HSE06 gives MoRu2Zn (Fm-3m) an average DOS within approximately ±0.2 eV of the Fermi level of 0.113 states/eV per atom, a G_H of 122.8 GPa, a polycrystalline Young's modulus (Hill) of 320.6 GPa, a single-crystal elastic constant C11 of 417.2 GPa, a single-crystal elastic constant C12 of 203.2 GPa and a single-crystal elastic constant C44 of 134.6 GPa.
PET-OMAD-S (machine-learned potential) predicts that Ti4SiC3 MAX phase has a G_H of 136.4 GPa, a polycrystalline Young's modulus (Hill) of 331.3 GPa, a single-crystal elastic constant C11 of 353.2 GPa, a single-crystal elastic constant C12 of 107.8 GPa, a single-crystal elastic constant C13 of 117.4 GPa and a single-crystal elastic constant C33 of 351.0 GPa.
r²SCAN+SOC predicts that C8H8Br4 (P2_1/c) (external pressure of 1.5 GPa) has a directional harmonic mean hole mass ⟨1/m_h*⟩⁻¹ of 1.339 mₑ.
v2-sregTM gives HfMoS2Te2 (P3m1) an average DOS within approximately ±0.2 eV of the Fermi level of 0.343 states/eV per atom.
PET-OMat-S (machine-learned potential) predicts that Cr5Co (Cmmm) (remark: without LO-TO splitting) has a highest Γ-point phonon frequency of 309 cm^-1.
AM05 gives Hf4Ru3Zn (P4/mmm) (external pressure of 4 GPa) a computed band gap of 0.0 eV.
r²SCAN+D3(BJ) predicts that HfTiS2Se2 (P-3m1) (+1% biaxial strain in the (0001) plane) (remark: doubtful: the gap is so narrow that the bands may be crossed or inverted) has a computed lowest direct band-gap energy E_dir of 0.041 eV.
PBEsol+DMFT gives LaCu3O4 (Pm-3n) (external pressure of 8 GPa) a largest persistent d-electron local moment in the paramagnet of 0.141 Bohr magnetons, a maximum equal-time d-shell moment of 0.640 Bohr magnetons and a quasiparticle mass renormalization of 1.322.
PBEsol gives ScCsSe2O8 (P-3m1) (on the lattice of ScTlSe2O8) an energy at which optical absorption first reaches 10 per micrometre of 4.661 eV, a spectral reflectance at 589 nm of 9.285 %, an index of refraction n for 589 nm light of 1.877, an imaginary part of the refractive index at 589 nm of 0.000, an index of refraction n for 193 nm light of 1.836 and an imaginary part of the refractive index at 193 nm of 0.681.
HSE06+BSE gives PbSnO3 (R-3) a median photon energy of the optical transitions of 5.850 eV.
r²SCAN+D3(BJ) predicts that WNb2S6 (P-6m2) (external pressure of 2 GPa) has a unit cell dimension a of 3.253 Å, a unit-cell parameter c of 18.20 Å, a calculated density of 5.594 g/cm³, a mean NN distance of 2.437 Å, a d_min(S–first shell) of 2.420 Å and a longest S bond length in the first coordination shell of 2.454 Å.
SevenNet-0 (machine-learned potential) gives CdPtF6 (P-31c) a single-crystal elastic constant C44 of 21.18 GPa, a ν (Hill average) of 0.331, a longitudinal wave velocity of the polycrystalline aggregate of 2.966 km s⁻¹, a polycrystalline transverse sound velocity of 1.492 km s⁻¹ and a θ_D from the mean sound velocity of 204.6 K.
optB88-vdW gives Se (C2/m) (at 6 GPa) (remark: doubtful) an average DOS within approximately ±0.2 eV of the Fermi level of 0.599 states/eV per atom.
PBE0@PBE gives SnMg2F6 (P-62m) (-0.5% [0001] uniaxial strain) a computed band gap of 5.8 eV.
r2SCAN predicts that ScAgS2 (P3m1) has a θ_D from the mean sound velocity of 266.9 K.
r2SCAN gives LuCoGa5 (P4/mmm) an average DOS within approximately ±0.2 eV of the Fermi level of 0.262 states/eV per atom.